Computed values

Task: estimate the r2SCAN+rVV10 result for the (001) surface of Ti$_{2}$MoGe$_{6}$ (C222, No. 21) (20.1 Å film) (remark: doubtful: it includes the strain energy of another functional's geometry).
Answer: surface energy 1.82 J/m2

Task: estimate the SevenNet-0 (machine-learned potential) result for the (11-20) surface of Co2NiCu (R3m) (4.9 Å film).
Answer: surface energy 2.12 J/m2